Simulation summary

rev-vdW-DF2 predicts that Al(C2H5)3 adsorbed on Al/Cu-terminated θ-CuAl2(101) (remark: some starts fell apart, so it may be short-lived) has a shortest interfacial Al–Cu bond, adsorbate Al to surface Cu of 2.43 Å, a nearest-neighbour distance from adsorbate Al to surface Al of 2.92 Å, a shortest interfacial C–Al bond, adsorbate C to surface Al of 2.08 Å, a longest Al-C bond length in the adsorbate of 2.52 Å and a r_max(C–C), adsorbate-internal bonds of 1.54 Å.